crystal; symmetry; theory; heat of formation [eV/atom]
Y2Sc6Zr; P6/mmm; r2SCAN; 0.1
monoclinic NaLiBa2Cl6 (sodium lithium barium chloride); P2_1/c, #14; r²SCAN+rVV10; -2.7